Simulation summary

| crystal | system | functional | remark | share of sites whose stable charge is +2 [%] | share of sites whose stable charge is 0 [%] |
|---|---|---|---|---|---|
| an O vacancy in amorphous In-Ga-Zn oxide (In:Ga:Zn = 5:1:6) | 26 sampled sites that can trap electrons, Fermi level at the conduction band minimum | r2SCAN | a learned potential made the glass; not checked against measurements | 88 | 12 |
| oxygen vacancy in amorphous In–Ta–O (In:Ta = 5:1) | 10 sampled sites that can trap electrons, Fermi level at the conduction band minimum | HSE06 (relaxed in HSE06) | a learned potential made the glass; not checked against measurements; single trapped electrons weren't searched, and may be lower in hybrids | 70 | 30 |